{"formula": "Sc6GaTe2", "sg": "P-62m, no. 189", "xc": "PBEsol", "density of electronic states g(E) within roughly 0.4 eV on either side of the Fermi level [states/eV per atom]": 1.084}
{"formula": "niobium diarsenide (NbAs2)", "sg": "C2/m, no. 12", "case": "(100)-oriented surface, 16.4 Å thick", "xc": "LDA", "remark": "doubtful: it includes the strain energy of another functional's geometry", "specific surface energy [J m-2]": 1.76}